First-principles data

KTi20O8N16 (P-3m1)
functional: DFT-r2SCAN
magnetic moment: 0.00 μB per atom

Li12Ge2S5 (#166)
functional: DFT-r2SCAN
volume: 15.9 Å³ per atom

Sc6AsS3 (#11)
functional: DFT-r2SCAN
volume: 19.7 Å³ per atom

InGa3Se5 (10-1) surface (#5)
functional: r2SCAN+rVV10
surface energy: 0.46 J/m²

HfTaC2 (P63/mmc)
functional: DFT-r2SCAN
magnetic moment: 0.00 μB per atom

CdZn4O5 (Pna21)
functional: DFT-HSE06
magnetic moment: 0.00 μB per atom

NbAs (niobium monoarsenide) (#109), (107)-oriented surface
functional: DFT-r2SCAN
surface energy: 2.04 J/m²

TcSi15N31F (#146)
functional: DFT-r2SCAN
shear modulus: 309 GPa
Young's modulus: 708 GPa

LiHgCd3InTe2Se4 (#113)
functional: DFT-r2SCAN
density: 5.64 g/cm³
energy above competing phases: 48 meV/atom
cohesive energy: 2.54 eV/atom

Y2Ga2Sb (#166)
functional: DFT-r2SCAN
formation energy: -0.98 eV per atom

Tl3Cu6Mg16Al7Se32 (#111)
functional: DFT-r2SCAN
magnetic moment: 0.00 μB per atom

HfTaB4 (#71)
functional: DFT-r2SCAN
formation energy: -0.88 eV per atom

MgScReN4 (#74), start: r²SCAN
functional: G0W0 from r2SCAN
least direct gap by G0W0 from r2SCAN: 2.92 eV
excess of the least direct gap over the band gap by G0W0 from r2SCAN: 0.09 eV

La3Lu3MoSb2 (#189)
functional: DFT-r2SCAN
shear modulus: 34 GPa
Young's modulus: 86 GPa

alpha-quartz silicon(IV) oxide
functional: DFT-r2SCAN
density: 2.63 g/cm³
energy above competing phases: -390 meV/atom
cohesive energy: 6.47 eV/atom
experiment: density 2.65 g/cm³ (β-quartz (low-temperature, trigonal), 298 K), cohesive energy 446 kcal/mol (quartz, 298 K)

Ru4Zn2SnGe (#123)
functional: r2SCAN+rVV10
shear modulus: 100 GPa
Young's modulus: 261 GPa